Simulation summary

We ran r²SCAN on Hf3Ni4Si2 in P-62m and found that its minimum Ni–Si interatomic distance is 2.41 Å, its distance between nearest nickel atoms is 2.44 Å and its minimum Hf–Ni interatomic distance is 2.47 Å.

When Pt₂PdAl in Fmmm is calculated with r²SCAN, the minimum Pt–Al interatomic distance is 2.52 Å and the minimum Pd–Al interatomic distance is 2.53 Å.

We ran r²SCAN on Sc₄Pd₂AgAu in R-3m and found that its formation energy per atom is -0.73 eV atom⁻¹.

We ran r²SCAN on SmAuSn in P6₃mc (remark: 4f levels left out) and found that its calculated band gap is 0.00 eV.

We ran r2SCAN+U on CuCoTeO6 in Pc and found that its rigidity modulus is 109 GPa, its Young's modulus is 276 GPa, its Poisson's ratio σ is 0.27, its ρ_calc is 6.40 g/cc, its bulk modulus B is 197 GPa and its A^U is 1.8.

We ran r²SCAN on perovskite SrHfS₃ in Pnma and found that its density-of-states mass of conduction electrons is 0.67 m_e, its N_c at 300 K is 1.4e+19 cm^-3, its E_CB2 − E_CB1 is 0.08 eV, its hole effective mass m_h* is 0.60 m_e, its density of states effective mass of holes is 0.67 m_e and its effective valence band density of states (300 K) is 1.4e+19 cm^-3.

We ran r²SCAN on Ta₄W₃Ru in Pmmm and found that its ε_2 at 0.5 eV excluding the intraband (Drude) term is 67, its ε_2 at 0.75 eV excluding the intraband (Drude) term is 39, its ε_2 at 1 eV excluding the intraband (Drude) term is 34, its ε_2 at 1.25 eV excluding the intraband (Drude) term is 38, its ε_2 at 1.5 eV excluding the intraband (Drude) term is 32 and its ε_2 at 2 eV excluding the intraband (Drude) term is 24.

When Cs₃ICl₂ in P-3m1 is calculated with r2SCAN+rVV10 shifted to the HSE06 gap, the static refractive index n(0) is 1.64, the high-frequency dielectric constant is 2.68, the optical constant n at 589 nm is 1.66, the Δn(λ → ∞) is 0.008, the Δn at 589 nm is 0.009 and the Abbe number V_d is 35.